With r²SCAN, we obtain for Pt3AuBe2 [P4/mmm] a DOS at the Fermi level of 0.25 per eV per atom.
Calculations on strontium scandium palladium antimonide (Sr₂ScPd₃Sb₄) [P4̄m2] with r²SCAN yield a magnitude of e²qQ/h at the Sc site of 1.96 MHz and a max. NQR freq. (Sc) of 0.419 MHz.